compound	system	functional	remark	core-level In 3d binding-energy shift (relative to its element's mean in the defect-free film) [eV]
InGaZnO4 quenched into the amorphous state at 3 K ps⁻¹	In atom (neighbours O at 2.00, 2.05 and 2.27 Å; H at 1.81 Å; nearest metal Zn at 3.25 Å; 1.81 Å from the defect) at an O vacancy holding two H (charge 0; as two H on metals; the missing O was bonded to 2 In and 1 Zn; nearest metals In at 2.0 Å, In at 2.1 Å, Zn at 2.2 Å, Ga at 2.9 Å and Zn at 3.3 Å)	LAK ΔSCF on r2SCAN geometries	not checked against measurements; a learned potential made the glass	0.48